triclinic Ag₂Cr₂O₇ (P1̄, triclinic), lead substitutional on silver (5-fold site), 1 in 8 by WC => computed largest spacing between adjacent energy levels near the Fermi level 1.218 eV, computed energy gap between occupied and unoccupied states 0.105 eV
tetragonal LiSr₂AgO₄ (P4/mmm, tetragonal), neutral oxygen self-interstitial, 32-atom cell by HISS => computed largest spacing between adjacent energy levels near the Fermi level 2.943 eV, computed energy gap between occupied and unoccupied states 2.943 eV
trigonal Ba₃Ti₂PbO₉ (P3̄m1, trigonal), neutral antisite lead on the titanium sublattice, 30-atom cell by DD-RSH-CAM => computed largest spacing between adjacent energy levels near the Fermi level 3.858 eV, computed energy gap between occupied and unoccupied states 3.858 eV
monoclinic Li₂YBiTe₄ (P2/m, monoclinic) by DD-RSH-CAM => computed largest spacing between adjacent energy levels near the Fermi level 1.895 eV, computed energy gap between occupied and unoccupied states 1.895 eV